- SiF3CH3 on the Ru/Si-terminated CsCl-type RuSi(110) surface: rev-vdW-DF2 (remark: this method missed its lab check on binding energies) ΔG_ads (harmonic approximation, 200 °C, 10 Pa) 0.85 eV, ΔG_ads (harmonic approximation, 300 °C, 10 Pa) 1.07 eV, ΔG_ads (harmonic approximation, 400 °C, 10 Pa) 1.29 eV
- Ru(PhEt)(chd) adsorbed on Ru(0001), PhEt: ethylbenzene, chd: 1,3-cyclohexadiene: r2SCAN+rVV10//rev-vdW-DF2 (remark: the same calculation in rev-vdW-DF2 missed its lab check on binding energies) ΔG_ads (harmonic approximation, 200 °C, 10 Pa) -1.05 eV, ΔG_ads (harmonic approximation, 300 °C, 10 Pa) -0.76 eV, ΔG_ads (harmonic approximation, 400 °C, 10 Pa) -0.48 eV
- CH3 adsorbed on the Si-terminated NbSi2(10-12) surface: optB88-vdW//rev-vdW-DF2 (remark: the same calculation in rev-vdW-DF2 missed its lab check on binding energies) ΔG_ads (harmonic approximation, 200 °C, 10 Pa) -1.21 eV, ΔG_ads (harmonic approximation, 300 °C, 10 Pa) -0.96 eV, ΔG_ads (harmonic approximation, 400 °C, 10 Pa) -0.72 eV
- CH3CHO adsorbed on Co/Si-terminated CoSi2(110): optB88-vdW//rev-vdW-DF2 (remark: the same calculation in rev-vdW-DF2 missed its lab check on binding energies) ΔG_ads (harmonic approximation, 200 °C, 10 Pa) -0.45 eV, ΔG_ads (harmonic approximation, 300 °C, 10 Pa) -0.18 eV, ΔG_ads (harmonic approximation, 400 °C, 10 Pa) 0.09 eV